First-principles data

crystal	case	method	distance from the Li atom to its nearest neighbour, P (charge -1) [Å]	displacement of the Li atom from the lattice site (charge -1) [Å]
gallium phosphide	Li_Ga	HSE06	2.32	0.08